DFT results

Within r2SCAN+rVV10, one Ar atom in amorphous SnO2 (at one cell's bottleneck, in a ring of 5 Sn and 5 O atoms, centred 1.1 Å from the nearest atom of the undisturbed glass, closest contact Ar to O 2.54 Å) (remark: a learned potential made the glass; bonds of the glass change; a lower path may be missing) is found to have a length of the diffusive jump over the energy barrier of 3.3 Å, a greatest start-to-end displacement of an atom of the glass matrix in the activated hop of 2.3 Å, an E_m of that single hop from its higher-energy site (coarser settings) of 0.91 eV and an activation energy for that single hop out of the deeper well (coarser computational settings) of 2.53 eV.
Within r2SCAN+rVV10, one Kr atom in amorphous Si:H at 10 at.% H concentration (cell composition H12Si108) (at one cell's bottleneck, in a ring of 8 Si atoms, centred 2.17 Å from the nearest atom of the undisturbed glass, closest contact Kr to Si 2.82 Å) (remark: a learned potential made the glass; bonds of the glass change; a lower path may be missing) is found to have a length of the diffusive jump over the energy barrier of 3.5 Å, a greatest start-to-end displacement of an atom of the glass matrix in the activated hop of 0.4 Å, an E_m of that single hop from its higher-energy site (coarser settings) of 1.10 eV and an activation energy for that single hop out of the deeper well (coarser computational settings) of 2.28 eV.